Simulation summary

Formula & Space group & System & Functional & Remark & Result \\
\hline
Al₂ZnTe₄ & I-4 & Te-on-Al antisite (Te_Al), Wyckoff position 2b at (0, 0, 0.5) & r²SCAN+rVV10 with HSE06 band edges & further charges may be stable & no-phonon line energy for hole trapping by the defect in charge state -1 1.30 eV; structural relaxation energy after a defect of charge -1 captures a hole 0.23 eV; ⟨ħω⟩ (h⁺ capture, initial q = -1) 21 meV; S (Huang–Rhys, lower bound) for h⁺ capture at q = -1 10.9; classical hole capture barrier (q = -1) 1.24 eV; PL peak position for radiative hole capture by the -1 charge state 1.07 eV \\
alpha-quartz SiO₂ & - & As–N complex (As_Si–N_O) & HSE06 & - & metastable transition level ε(1-/0) measured from the VBM 6.38 eV; metastable transition level ε(1-/0) measured down from the CBM 1.41 eV \\
In₂AuPd (10-11) surface & P-3m1 & Pd termination above In & r2SCAN & - & E_vac − E_F 4.20 eV \\
GeS₂O₆ (001) surface & P2₁/c & half a plane of O termination above S, O, O, Ge, O, O, S and 2 O & r2SCAN & - & E_surf 0.66 J/m² \\